Na₃Mo(PO₄)₂ (P3̄m1) / r²SCAN+U shifted to the HSE06 gap / refractive index at 589 nm (across c) 1.75 / refractive index at 589 nm (along c) 1.77
YBiO2Br2 (P4mm) / r²SCAN+rVV10 shifted to the HSE06 gap / refractive index at 589 nm (across c) 2.36 / refractive index at 589 nm (along c) 2.22